With optB88-vdW//rev-vdW-DF2, we obtain for the deposition of TiSi(s) from TiCl4(g) and 3 SiH3CH3(g), releasing 2 SiCl2(g), 3 H2(g) and 3 CH4(g) (remark: this method missed its lab check, putting depositions too far uphill) an electronic reaction energy of 2.24 eV, a reaction free energy with each gas at 1 bar (200 °C) of -0.01 eV, a reaction free energy with each gas at 1 bar (300 °C) of -0.47 eV and a reaction free energy with each gas at 1 bar (400 °C) of -0.92 eV.
Calculations on a free-standing 0.97 nm diameter [100] nanowire of Mo3Al [Pm-3n] (24 atoms per repeat, as Al6Mo18, 300 K, current along the wire) with DFT-r2SCAN (remark: not checked against measurements; magnetic here, unlike the bulk, perhaps spuriously; functionals differ widely on its moments) yield a ballistic conductance of 4.48 G₀, a ballistic conductance per cross-sectional area of 0.472 ×10¹⁵ S/m², a ratio to the bulk's ballistic conductance per area of 0.820, a ratio to the bulk's conductivity (at the same constant relaxation time) of 0.551 and a share of the ballistic conductance in the majority spin channel of 58 %.
With TASK, we obtain for Al2SiO5/GaN(0001) interface with a nearby nitrogen vacancy (interface 2: N-polar GaN(000-1) against Al2SiO5, site 0.8 Å into GaN with 3 Ga and 1 Si neighbours) (remark: one site in one model; shallow levels aren't counted; includes a wider rearrangement of the stack) a stable charge with the Fermi level at the VBM of GaN of 3 e and a stable charge with the Fermi level at the CBM of GaN of -1 e.
With HSE06-D3(BJ)//r2SCAN+rVV10, we obtain for the etch step (*O)3Si(NH2) + HCl(g) → (*O)3SiCl + NH3(g) (HCl replacing NH2) on α-SiO2 (cristobalite) (101) functionalized with 4.9 NH2 groups per nm² (1.63 nm² supercell) (remark: the surface is metastable, as it has a lower form) a theoretical gap of the thin slab with its surface states (before the step) of 6.05 eV, a highest occupied level of the slab (before the step, relative to vacuum) of -6.70 eV, a lowest unoccupied level of the slab (before the step, relative to vacuum) of -0.64 eV, a theoretical gap of the thin slab with its surface states (after the step, with any gaseous product gone) of 5.88 eV, a highest occupied level of the slab (after the step, with any gaseous product gone, relative to vacuum) of -6.74 eV and a lowest unoccupied level of the slab (after the step, with any gaseous product gone, relative to vacuum) of -0.86 eV.
Calculations on a vacancy of N next to interstitial H in beta-Si3N4 [P63/m] (on the N site with 3 Si neighbours at a mean 1.73 Å, net spin 0 μB at charge +2 and 1 μB at charge +1) with DD-r2SCAN (remark: one charge is never the lowest (negative U); such values missed their lab check) yield a vertical emission energy if radiative (electron capture at charge +2) of 2.93 eV, a vertical photoionization energy (electron release from charge +1) of 5.75 eV, a vertical emission energy if radiative (hole capture at charge +1) of 1.20 eV and a vertical photoionization energy (hole release from charge +2) of 4.02 eV.
With DFT-r2SCAN, we obtain for an Ir-on-Ru substitution (Ir_Ru) in cubic ruthenium monosilicide (RuSi) [Pm-3m] (remark: not checked against measurements) a solution energy (against bulk Ir and bulk Ru) of 0.56 eV.
Calculations on NH2O⁻-induced Si–C bond scission in Si(OSiH3)2(OH)–CH3 (low-k OSG cluster model) in aqueous solution (3 additional explicit water molecules, 1 M etchant, associative mechanism) with ωB97M-V/SMD//B3LYP-D4 (remark: this method missed its lab check; the change with temperature is unreliable; B3LYP-D4 and ωB97M-V disagree, so the saddle may be misplaced) yield a Gibbs energy barrier at 80 °C (largest rise from the reactants or any minimum reached first) of 149.2 kJ/mol and a log10 of the Eyring rate per bond in s⁻¹ (80 °C, 1 mol/L of etchant) of -9.2.
Calculations on the TS for inward diffusion of P at Si-terminated Mo3Si(110) (θ_P = 1.5 atoms/nm², between the lowest surface minimum and the lowest subsurface minimum at depth ≤ 2.15 Å) with rev-vdW-DF2 (remark: the saddle leads to a state with a displaced host atom) yield a vibrational frequency of P in the fixed host (lower of two modes across the path) of 253 cm⁻¹ and a vibrational frequency of P in the fixed host (higher of two modes across the path) of 404 cm⁻¹.
Calculations on a slab model of the monoclinic ZrO2 (001) surface (P21/c, free-standing, 6 cation layers) (2×1 cell, bare, doped with 1 N for O and 1 F for O per 54 Å² cell, dopants in the middle layers) with one-shot HSE06 on r2SCAN+rVV10 orbitals and geometries (remark: not checked against measurements) yield a solution energy (taking up HF and NH3 and giving off H2O) of 1.749 eV per N.
With r2SCAN with half a core hole, we obtain for the O atom (of those within 4 Å) whose 1s level changes most at an O vacancy (charge +2) in a-In-Zn-O (cation ratio In:Zn = 1:1) (remark: such values missed their lab check; a learned potential made the glass; some sites aren't minima in HSE06; some sites include a lasting rearrangement of the glass) a shift of the centroid of the O K-edge absorption (relative to the same atom without the defect, mean over the 8 sites where it's bonded to 3 In and 1 Zn) of -0.19 eV and a shift of the centroid of the O K-edge absorption (relative to the same atom without the defect, mean over the 6 sites where it's bonded to 1 In and 3 Zn) of -0.03 eV.
Calculations on a Fe-on-Ga substitution neighboring a Li-on-Ga substitution (Fe_Ga–Li_Ga) in monoclinic gallia (charge +1, spin 3, on the Ga site with 4 O at a mean 1.84 Å and the Ga site with 6 O at a mean 2.00 Å, about C1 symmetry, nucleus: O with 3 Ga at 1.85 to 2.01 Å, 5.79 Å from the atom with the most spin) with DFT-HSE06 yield a net p spin on the atom (in its PAW sphere) of 0.136 electrons.
Calculations on an O atom (bonded to 2 In, 1 Ga and 1 Zn; 3.32 Å from the defect) at an O vacancy holding one H (charge -1; as H on metal; the missing O was bonded to 2 In and 2 Ga; nearest metals Ga at 1.6 Å, In at 2.1 Å, Ga at 2.2 Å, In at 2.8 Å and Zn at 3.4 Å) in amorphous In-Ga-Zn oxide (In:Ga:Zn = 3:2:1) with DFT-r2SCAN (remark: not checked against measurements; a learned potential made the glass; it may ionize in a larger cell; metals trap two of the electrons, and in HSE06 such forms are almost never as stable as charge +1; without the cell's charged background, about 0.2 eV higher per unit of positive charge; with the core hole its sign may differ) yield an initial-state O 1s binding-energy shift (relative to its element's mean in the defect-free film) of -0.01 eV and an initial-state O 1s binding-energy shift (relative to the same atom without the defect) of 0.03 eV.
Calculations on H2O on MeCp-covered Ir(211) (MeCp coverage 1.6 nm⁻²) (1.82 nm² surface supercell) with rev-vdW-DF2 yield a net Bader charge on the adsorbate of 0.05 e, a work function change on adsorption of -0.05 eV and a highest harmonic wavenumber of the adsorbate of 3531 cm-1.
With HSE06 on r2SCAN geometries, we obtain for an O atom (bonded to 3 In and 1 Zn; 3.32 Å from the defect) at an O vacancy with one H 2.6 Å away (charge -1; as H on metal; the missing O was bonded to 3 In; the metals nearest to the vacant site are In at 1.9 Å, In at 2.2 Å, In at 2.3 Å, In at 2.9 Å and Zn at 3.2 Å) in amorphous In-Ga-Zn oxide (In:Ga:Zn = 10:1:1) (remark: such values missed their lab check; a learned potential made the glass; it may ionize in a larger cell; metals trap two of the electrons, and in HSE06 such forms are almost never as stable as charge +1) a quadrupole coupling C_Q of ¹⁷O of 1.85 MHz.
Calculations on gaseous SbH2(OSiMe3) (name: dihydrido(trimethylsiloxo)antimony) with ωB97M-V//ωB97X-D3(BJ) yield a change in the cation's energy on relaxing from the neutral's geometry (the cation is in loosely held pieces) of -1.17 eV.
Calculations on an Ir-on-Al substitution (Ir_Al) in α-aluminium oxide (charge +3, spin 3/2, about C3 symmetry, nucleus: Al with 6 O at 1.78 to 2.12 Å, 2.92 Å from the atom with the most spin, mean of 3 alike) with DFT-HSE06 (remark: the isotropic part lacks core polarization) yield an isotropic ²⁷Al hyperfine coupling a of 2.08 MHz and an axial ²⁷Al hyperfine coupling b (A∥ = a + 2b) of 0.94 MHz.
Calculations on a Hf-on-La substitution neighboring a vacant O site (Hf_La–Va_O) in A-lanthanum(III) oxide (charge -3, spin 1, on the O site with 4 La at a mean 2.39 Å, about Cs symmetry, nucleus: O with 1 Hf at 2.04 Å and 3 La at 2.43 to 2.61 Å, 2.61 Å from the atom with the most spin) with r2SCAN on HSE06 geometries (remark: the ground state is unsure; the sign means little, as η is near 1) yield a quadrupole coupling eQVzz/h of ¹⁷O of -0.95 MHz.
With r2SCAN on HSE06 geometries, we obtain for Tc on Ge's site in rutile GeO2 [P42/mnm] (charge 0, spin 3/2, about D2h symmetry, nucleus: Ge with 6 O at 1.88 to 1.90 Å, 3.45 Å from the atom with the most spin, mean of 4 alike) (remark: the isotropic part lacks core polarization) an isotropic ⁷³Ge hyperfine coupling a of -2.45 MHz and an axial ⁷³Ge hyperfine coupling b (A∥ = a + 2b) of -0.13 MHz.
With PW6B95-D3(BJ)//ωB97X-D3(BJ), we obtain for the gas-phase ligand exchange YCl3 + SiH(CH3)3 → YHCl2 + SiCl(CH3)3 (remark: not checked against measurements) a reaction enthalpy at 298 K of 119.7 kJ/mol.
With DFT-r2SCAN, we obtain for Ni on Ga's site in zinc-blende GaP [F-43m] (in its lowest form at each charge) (remark: the spin is unsure; not checked against measurements) a relaxation volume (charge 0) of -7.0 Å³, a slope of the formation energy with tensile biaxial strain in the (001) plane (charge 0) of 44 meV/% and a slope of the formation energy with tensile strain under uniaxial stress along [110] (charge 0) of 22 meV/%.
Calculations on an In atom (with a share of the trapped electrons; neighbours O at 2.08, 2.30, 2.33, 2.39 and 2.41 Å; nearest metal In at 2.92 Å; 2.48 Å from the defect) at interstitial H (charge -1; as a hydroxyl; nearest metals In at 2.5 Å, In at 2.5 Å, In at 2.5 Å, Ga at 2.9 Å and Ga at 3.1 Å) in a-In-Ga-O (cation ratio In:Ga = 1:2) with DFT-r2SCAN (remark: not checked against measurements; a learned potential made the glass; metals trap two of the electrons, and in HSE06 such forms are almost never as stable as charge +1; includes a lasting rearrangement of the glass; without the cell's charged background, about 0.2 eV higher per unit of positive charge; with the core hole its sign may differ) yield an initial-state In 1s binding-energy shift (relative to its element's mean in the defect-free film) of 0.12 eV and an initial-state In 1s binding-energy shift (relative to the same atom without the defect) of -0.15 eV.
Calculations on the etch step Cl(g) → Cl (on its neighbour Si), with none of the surface's bonds parted (the first reaction of Cl• near the C-Si back bond of (*Si)2(*SiCl)CCl; C in place of the reacting Si atom) on mono-Cl-terminated Si(100)-(2×1) (one Cl bonded to each dimer atom) (surface unit cell of 1.18 nm²) with HSE06-D3(BJ)//r2SCAN+rVV10 (remark: not checked against measurements; without the halogen atom's spin-orbit coupling) yield an adsorption energy before reaction (negative if bound) of -0.26 eV.
Calculations on an O atom (bonded to 2 In and 1 Ga; 3.05 Å from the defect) at an O vacancy (charge +2; the missing O was bonded to 3 In; nearest metals In at 2.2 Å, In at 2.4 Å, In at 2.7 Å, Ga at 2.8 Å and Zn at 3.3 Å) in amorphous 2:3:1 indium-gallium-zinc oxide with HSE06 on r2SCAN geometries (remark: such values missed their lab check; a learned potential made the glass) yield a quadrupole coupling C_Q of ¹⁷O of 6.69 MHz.
Calculations on the reaction Rh(hfac)(CO)2* → Rh(CF3C(O)CC(CF3)O)(CO)2* + H* on Rh(100) (hfac: hexafluoroacetylacetonate) with harmonic transition-state theory on optB88-vdW//rev-vdW-DF2 (remark: the same calculation in rev-vdW-DF2 missed its lab check on barriers) yield a log10 of the forward rate constant in s⁻¹ (200 °C) of 1.7, a log10 of the forward rate constant in s⁻¹ (300 °C) of 3.7, a log10 of the forward rate constant in s⁻¹ (400 °C) of 5.2, a log10 of the backward rate constant in s⁻¹ (300 °C, per site at unit coverages) of 5.0 and a log10 of the reaction probability per collision from the gas (300 °C) of 0.0.